Computed values

Crystal  Space group  Case  Functional  Remark  Result
alpha-quartz silicon dioxide  P3₂21  As_Si-C_Si, charge 0, spin 1/2, about C1 symmetry, nucleus: Si with 4 O at 1.61 to 1.62 Å, 3.18 Å from the atom with the most spin  hybrid DFT (HSE06)  this charge is never the stable one  ∫(ρ↑ − ρ↓) dV over the atom's Voronoi cell 0.006 electrons; integrated p spin density inside the atomic PAW sphere 0.002 electrons; d-orbital spin population in the atom's PAW sphere 0.003 electrons
4H-silicon carbide  -  N_C-V_Si, 4H polytype, charge 0, spin 3/2, on the hexagonal site of C and the quasi-cubic site of Si, about Cs symmetry, nucleus: C with 4 Si at 1.88 to 1.91 Å, 2.92 Å from the atom with the most spin, mean of 2 alike  r2SCAN on HSE06 geometries  a state with opposed spins is lower; not HSE06's ground state  ∫(ρ↑ − ρ↓) dV over the atom's Voronoi cell 0.046 electrons
monoclinic hafnia  P2₁/c  Ti_Hf-V_O, charge 0, spin 1, on the O site with 3 Hf at a mean 2.08 Å, about C1 symmetry, nucleus: Ti with 6 O at 2.04 to 2.26 Å, part of the defect and with the most spin  PBEsol on HSE06 geometries  -  ∫(ρ↑ − ρ↓) dV over the atom's Voronoi cell 1.208 electrons
silicon-I  -  Fe_Si defect, charge -1, spin 5/2, about Td symmetry, nucleus: Si with 4 Si at 2.35 to 2.36 Å, 5.94 Å from the atom with the most spin, mean of 12 alike  r2SCAN on HSE06 geometries  -  ∫(ρ↑ − ρ↓) dV over the atom's Voronoi cell 0.021 electrons
beta-Si3N4  P63/m  P on Si's site next to a vacancy of N, charge -3, spin 1/2, on the N site with 3 Si at a mean 1.74 Å, about Cs symmetry, nucleus: Si with 4 N at 1.72 to 1.74 Å, 4.52 Å from the atom with the most spin, mean of 2 alike  DD-PBE0 on HSE06 geometries  its atoms moved far from the named sites  ∫(ρ↑ − ρ↓) dV over the atom's Voronoi cell 0.005 electrons
zinc blende Si₀.₅Ge₀.₅  F4̄3m  V_Ge-Fᵢ, an ordered alloy, charge -2, spin 1/2, about Cs symmetry, nucleus: Si with 4 Ge at 2.40 to 2.42 Å, 6.27 Å from the atom with the most spin, mean of 2 alike  DD-PBE0 on HSE06 geometries  -  ∫(ρ↑ − ρ↓) dV over the atom's Voronoi cell 0.017 electrons
ZB indium(III) phosphide  -  Pᵢ defect, charge +2, spin 1/2, about C3v symmetry, nucleus: In with 5 P at 2.50 to 2.91 Å, 2.91 Å from the atom with the most spin, mean of 3 alike  hybrid DFT (HSE06)  this charge is never the stable one  ∫(ρ↑ − ρ↓) dV over the atom's Voronoi cell 0.010 electrons; site-projected net spin of s character (PAW sphere) 0.003 electrons; integrated p spin density inside the atomic PAW sphere -0.001 electrons; d-orbital spin population in the atom's PAW sphere 0.006 electrons